Calculated properties

Task: estimate the r2SCAN meta-GGA result for the (10-10) surface of V2WC3 in P-62c (12.8 Å film).
Answer: density of states within about 0.2 eV of the Fermi level 0.674 states/eV per atom

Task: estimate the DFT (PBEsol) result for a (110)-oriented surface of AlCo2Pt in Pmmm (8.5 Å thick film).
Answer: density of states within about 0.2 eV of the Fermi level 1.305 states/eV per atom, spin polarisation near the Fermi level -65.30 % and largest spin moment on one atom 1.464 μB

Task: estimate the PBE+D3(BJ) result for AgGaSeTe in P3m1.
Answer: density of states within about 0.2 eV of the Fermi level 0.361 states/eV per atom and mean Fermi velocity 6.362 10⁵ m/s

Q: What does DFT (PBEsol) give for a (110)-oriented surface of CNZr2 in P4/mmm (11.6 Å thick film)?
A: The density of states within about 0.2 eV of the Fermi level is 0.244 states/eV per atom.

Q: What does WC give for MoP in P-6m2?
A: The density of states within about 0.2 eV of the Fermi level is 0.407 states/eV per atom and the mean Fermi velocity is 6.015 10⁵ m/s.

Task: estimate the DFT (PBEsol) result for a (100) film of RhGe (about 9 Å thick, with Si for the outermost Ge).
Answer: density of states within about 0.2 eV of the Fermi level 0.614 states/eV per atom

Q: What does DFT (PBE) give for a (001)-oriented surface of NbSi6Ta2 in C222 (6.6 Å thick film)?
A: The density of states within about 0.2 eV of the Fermi level is 0.870 states/eV per atom.

Task: estimate the r2SCAN+SOC result for a thin film exposing the (110) face of AgSe (roughly 10 Å in thickness, outermost Se sites occupied by Te).
Answer: density of states within about 0.2 eV of the Fermi level 0.834 states/eV per atom

Task: estimate the DFT (PBE) result for a (010)-oriented surface of HfNTi in Pmn21 (10.3 Å thick film).
Answer: density of states within about 0.2 eV of the Fermi level 0.909 states/eV per atom

Task: estimate the DFT-LDA result for Ga2Pd2Sm in I4/mmm.
Answer: density of states within about 0.2 eV of the Fermi level 2.421 states/eV per atom, spin polarisation near the Fermi level 78.49 % and largest spin moment on one atom 5.458 μB

Q: What does r2SCAN meta-GGA give for the (001) surface of Sr2AuC in Cmcm (12.5 Å film)?
A: The density of states within about 0.2 eV of the Fermi level is 0.804 states/eV per atom.

Task: estimate the DFT (PBE) result for a (110)-oriented surface of Hf2RhV in P4/mmm (6.8 Å thick film).
Answer: density of states within about 0.2 eV of the Fermi level 1.551 states/eV per atom

Task: estimate the DFT (PBE) result for CNZr3 in R-3.
Answer: density of states within about 0.2 eV of the Fermi level 0.722 states/eV per atom

Q: What does DFT-LDA give for a (10-10)-oriented surface of α-manganese telluride in P63/mmc (14.6 Å thick film) (remark: not the ground state)?
A: The density of states within about 0.2 eV of the Fermi level is 0.747 states/eV per atom, the spin polarisation near the Fermi level is -5.45 % and the largest spin moment on one atom is 4.110 μB.

Q: What does DFT (PBE) give for a (11-20)-oriented surface of Hf2NP in R-3m (6.8 Å thick film)?
A: The density of states within about 0.2 eV of the Fermi level is 0.405 states/eV per atom.

Task: estimate the DFT (PBEsol) result for ThB6 (thorium hexaboride) in Pm-3m.
Answer: density of states within about 0.2 eV of the Fermi level 0.226 states/eV per atom